First-principles data

cubic Cl6K2Te was studied in r2SCAN+rVV10, where its net magnetic moment μ equals 0.0 Bohr magnetons per atom.
Within HSE06, Mo2O6W (space group P42/mnm, tetragonal) is found to have a computed lowest direct bandgap of 1.28 eV, a computed E_gap with SO coupling of 1.12 eV and a mass density of 7.56 g/cm3.
Within HSE06, with r2SCAN's spin-orbit correction, pyrochlore La2O7Sn2 is found to have a computed bandgap of the photodiode absorber of 4.39 eV.
Within r2SCAN, CoSn (space group P6/mmm, hexagonal) is found to have a volume per atom of 17 Å^3/atom.
Within r2SCAN with independent particles and HSE06's gap, CaMgB2O5 (space group P21/c) (gap: HSE06, wavelength: 589, thickness: 500) is found to have a difference in optical absorption threshold between polarizations of 0.37 eV, an α at λ = 589 nm of 0.00 per μm, a maximum theoretical power conversion efficiency (PCE) of a solar absorber layer 500 nm thick of 0.0 %, an IPA optical dielectric constant of 2.73 and a constringence of 73.2.
Within HSE06, S3TeZn4 (space group R3m, rhombohedral) is found to have a κ_ph(300 K) along a from HSE06 Boltzmann transport calculations of 11.76 W/(m K), a HSE06 phonon thermal conductivity in the b direction at 300 K from Boltzmann transport theory of 11.76 W/(m K), a lattice thermal cond. κ_latt ∥ c (T = 300 K, HSE06, Boltzmann eq.) of 8.29 W/(m K), a phonon mean free path at 50% cumulative lattice thermal conductivity at 300 K (BTE, HSE06) of 160.0 nm, a mean phonon thermal conductivity κ_ph at 300 K for isotopically pure material (Boltzmann transport, HSE06) of 11.03 W/(m K) and a 4ph share of heat-carrying phonon scattering at T = 300 K in HSE06 of 14.4 %.
Within r2SCAN, the (332) surface plane of CuNiZr4 (space group I422, tetragonal) (spin polarisation off) is found to have a workfunction of 3.8 eV.
Cu2ZnZr (space group Fm-3m, cubic) was studied in PBEsol, where its logarithmic average phonon frequency ω_log equals 10.9 meV and its λ⟨ω²⟩ equals 72 meV².
PtRhSr6 (space group P-31c, trigonal) was studied in r2SCAN, where its net magnetic moment μ equals 0.0 Bohr magnetons per atom.
The (100) surface plane of Ag3Al5Ba (space group Cmcm, orthorhombic) was studied in r2SCAN, where its surface energy σ equals 0.9 J m-2.
La3O6Y (space group Ia-3, cubic) was studied in HSE06, where its HSE06 birefringence at 193 nm equals 0.000 and its index of refraction at λ = 193 nm (HSE06) equals 2.45.
Within r2SCAN, PbSe2Sn (space group R-3m, rhombohedral) is found to have a formation enthalpy of -0.5 eV atom⁻¹.